Computed values

Within PBEsol+U, a neutral O interstitial in Ba2ZnN2 (I4/mmm) (25-atom cell) is found to have a net spin moment of the cell of 1.995 μB and a largest spin moment on one atom of 0.221 μB.